Computed values

* Tutton salt Cs₂Fe(SO₄)₂·6H₂O(010), outermost layer O, subsurface OH, from the bulk band edges: HSE06 electron affinity (EA) 1.03 eV
* Tl₄S₃(100) (space group P2₁/c), outermost layer S, subsurface 2 Tl, from the bulk band edges: r2SCAN+rVV10 electron affinity (EA) 3.43 eV
* Sr₂Cu(AsO₄)₂(201̄) (space group C2/m), outermost layer Sr, subsurface O, from the bulk band edges: r2SCAN electron affinity (EA) 3.27 eV
* La15GdO24 (space group C2), (21-1) surface, ending in 3 O over 3 O and 6 O, from the bulk band edges: r2SCAN electron affinity (EA) 1.41 eV
* Nd4Ni3O8 (space group I4/mmm), (105) surface, ending in O over NiO and Nd, from the bulk band edges: r2SCAN+U (remark: 4f levels left out) electron affinity (EA) 3.60 eV
* Ti3SnO8 (space group Immm), (011) surface, ending in 2 O over TiSn, from the bulk band edges: r2SCAN electron affinity (EA) 5.69 eV
* Be2SnGeP4 (space group I-4), (001) surface, ending in half a plane of P over BeGe, from the bulk band edges: HSE06 electron affinity (EA) 4.31 eV
* Mn3(PO4)2 (space group P21/c), (10-4) surface, ending in O over O, from the bulk band edges: HSE06 electron affinity (EA) 2.89 eV